{"formula": "rhombohedral Sr4CaY3Te8", "sg": "R-3m, no. 166", "xc": "r²SCAN+rVV10", "volume [Å³/atom]": 33}
{"formula": "orthorhombic Fr2PtP2", "sg": "Cmcm, no. 63", "xc": "r²SCAN+rVV10", "volume [Å³/atom]": 33}
{"formula": "Cs3CoO3", "sg": "Cmcm", "xc": "r²SCAN+U+rVV10", "volume [Å³/atom]": 24}
{"formula": "NiPdPuO6", "sg": "P-31c", "xc": "r²SCAN+U", "volume [Å³/atom]": 11}